[r2SCAN] LaCoGe in P4/nmm, NSP calculation: formation energy = -0.54 eV atom⁻¹
[r2SCAN] Ba2Ag2NiO2Se2 in I4/mmm: formation energy = -1.46 eV atom⁻¹
[r2SCAN] Mn2(CO3)F2 in C2: formation energy = -2.08 eV atom⁻¹
[HSE06] HgHfF6 in R-3: formation energy = -3.04 eV atom⁻¹
[HSE06] LaInTe2 in R-3m: formation energy = -1.23 eV atom⁻¹
[r2SCAN+rVV10] lithium metavanadate (LiVO3) in C2/c: formation energy = -2.50 eV atom⁻¹
[r2SCAN] HgCo2O4 in Fd-3m: formation energy = -1.02 eV atom⁻¹
[HSE06] trirutile-type lithium hexafluorotitanate: formation energy = -3.40 eV atom⁻¹
[r2SCAN] Li5Rh6B4 in P4/mmm: formation energy = -0.51 eV atom⁻¹
[r2SCAN] LuURh2 in Fm-3m: formation energy = -0.69 eV atom⁻¹
[r2SCAN] MnCo4Al in Cmmm: formation energy = -0.24 eV atom⁻¹
[r2SCAN] KAlTiO4 in P-3: formation energy = -3.06 eV atom⁻¹